{"formula": "FeVO4", "sg": "#65", "xc": "PET-OMat-S (machine-learned potential)", "shear modulus (Hill average) [GPa]": 88.19, "Young's modulus (Hill average) [GPa]": 226.0, "Poisson's ratio (Hill average)": 0.281, "longitudinal speed of sound in a polycrystal [km/s]": 8.021, "transverse speed of sound in a polycrystal [km/s]": 4.425, "elastic Debye temperature [K]": 670.5}
{"formula": "GaBiSe2", "sg": "#166", "xc": "DFT (LDA)", "shear modulus (Hill average) [GPa]": 32.37, "Young's modulus (Hill average) [GPa]": 79.47, "elastic constant C11 [GPa]": 92.06, "elastic constant C12 [GPa]": 21.90, "elastic constant C13 [GPa]": 35.35, "elastic constant C33 [GPa]": 69.20}